Benchmark for HBO2 (P21/c)

Formation energy. Calculations give -2.009 eV/atom with r2SCAN and -2.038 eV/atom with r2SCAN+rVV10. Experiment gives -189.8 kcal/mol, or -2.058 eV/atom (formation enthalpy, II, monoclinic, single crystal, 298 K, solution calorimetry) and -190 kcal/mol, or -2.06 eV/atom (formation enthalpy, II, 298.15 K).

Static dielectric constant. Calculations give 4.2 with r2SCAN. Measurements give 4.21 (HBO2-II, ceramic, 94.7% dense, cold sintered, microwave frequency).

Density. Calculations give 2.17 g/cm³ with r2SCAN+rVV10 and 2.05 g/cm³ with r2SCAN. Experiment gives 2.045 g/cm³ (monoclinic, single crystal) and 2.044 g/cm³ (β (monoclinic)).